DFT results

## orthorhombic YSi3N5 in P212121
DFT (r2SCAN) results
remark: signs depend on the cell's orientation
Pockels coefficient r41: 0.10 pm/V